DFT results

According to HSE06 on r2SCAN geometries, an In atom (bonded to 5 O; 3.47 Å from the defect) at an O vacancy (charge 0; the missing O was bonded to 2 Ga and 1 Zn; nearest metals Ga at 1.1 Å, Zn at 2.1 Å, Ga at 2.8 Å, Ga at 3.0 Å and Ga at 3.2 Å) in amorphous InGaZnO$_{4}$ (remark: such values missed their lab check, which had only other elements; a learned potential made the glass) has a ¹¹⁵In quadrupolar coupling constant C_Q of -151 MHz.